With rev-vdW-DF2, we obtain for AlH(CH3)I adsorbed on Al-terminated θ-CuAl2(001) a shortest bond between an Al atom of the adsorbate and an Al atom of the surface of 2.63 Å, a shortest H–Al bond length between adsorbate and surface of 1.75 Å, a shortest I–Al bond length between adsorbate and surface of 2.87 Å, a r(Al–C) within the adsorbate of 1.96 Å, a r(C–H) within the adsorbate of 1.10 Å and a r(Al–H) within the adsorbate of 1.75 Å.

With rev-vdW-DF2, we obtain for the Al(N,N'-dimethylacetamidinate)(CH₃)₂ fragment on Al/Sc-terminated Al₃Sc(111) (Me-amd: N,N'-dimethylacetamidinate) a shortest bond between an Al atom of the adsorbate and an Al atom of the surface of 2.85 Å, a shortest Al–Sc bond length between adsorbate and surface of 3.06 Å, a shortest N–Sc bond length between adsorbate and surface of 2.40 Å, a shortest N–Al bond length between adsorbate and surface of 2.00 Å, a d_max(Al-C) within the adsorbate of 2.00 Å and a r(Al–N) within the adsorbate of 2.06 Å.

Calculations on Al(CH₃)₃* on Al-terminated RuAl(100) precovered with 14.9 Al*/nm² (surface cell area 1.07 nm²) with rev-vdW-DF2 (remark: an adsorbed state may be short-lived; the layer is metastable) yield a shortest bond between an Al atom of the adsorbate and an Al atom of the surface of 3.04 Å and a d_max(Al-C) within the adsorbate of 2.00 Å.

With rev-vdW-DF2, we obtain for AlF(ads) on Al₃Ta(110) with Al termination a shortest bond between an Al atom of the adsorbate and an Al atom of the surface of 2.76 Å and a r(Al–F) within the adsorbate of 1.68 Å.